C substituting for Si at the coincidence interface of C54 TiSi2(001) with Si-terminated 3C-SiC(111), one solute atom per 0.59 nm², matched at 3:7 surface cells, rotated by 10.7°, SiC strained by 1.6% and 1%, with a the shortest axis and c the longest by r2SCAN (remark: not checked against measurements; an idealized interface, with no sites tried inside the SiC; the solute relaxes over 1 Å off that site) => segregation energy from a substitutional site in bulk TiSi2 (negative if bound) (most stable site) -2.66 eV
S substituting for Si at the (011) twin boundary in C54 TiSi2, one solute atom per 1.13 nm², with a the shortest axis and c the longest by r2SCAN (remark: not checked against measurements) => segregation energy from a substitutional site in bulk TiSi2 (negative if bound) (most stable site) 0.05 eV